Simulation summary

Compound  Symmetry  Theory  Main Raman peak position [cm-1]  Percent area of the most intense Raman band  Scattering efficiency per unit path length and solid angle of the strongest Raman peak [×10⁻⁹ per cm per sr]  Raman scattering efficiency dS/dΩ summed over all modes [×10⁻⁹ per cm per sr]  Average ion-clamped dielectric constant
Ca$_3$GeS$_4$  Pmm2  r²SCAN  61  61  44000  73000  6.75